Calculated properties

With r²SCAN, we obtain for a Ga atom (bonded to 5 O; 3.47 Å from the defect) at interstitial H (charge -1; as a hydroxyl; nearest metals Ga at 2.4 Å, Ga at 2.5 Å, Zn at 2.8 Å, Ga at 2.9 Å and Ga at 3.0 Å) in non-crystalline Ga-Zn oxide of metal composition Ga:Zn = 5:1 (remark: such values missed their lab check; a learned potential made the glass; metals trap two of the electrons; includes a lasting rearrangement of the glass) a gallium-71 quadrupolar coupling C_Q of 7.1 MHz and a quadrupolar asymmetry of 0.07.